Q: What does DFT (r2SCAN) give for an O atom (neighbours Ga at 1.86 Å (which has 5 O), Zn at 1.94 Å (4 O), In at 2.13 Å (5 O); 2.62 Å from the defect) at an O vacancy (charge 0; the missing O was bonded to 2 Ga and 1 Zn; nearest metals Zn at 1.6 Å, Ga at 1.8 Å, Ga at 1.8 Å, Zn at 3.2 Å and In at 3.4 Å) in amorphous InGaZnO4 (cooled at 270 K/ps) (remark: not checked against measurements; a learned potential made the glass; with the core hole its sign may differ)?
A: The O 1s XPS binding energy shift (initial-state approximation) referenced to the mean of all O sites in the defect-free film is 0.21 eV and the defect-induced initial-state shift in the O 1s binding energy of the same atom is 0.47 eV.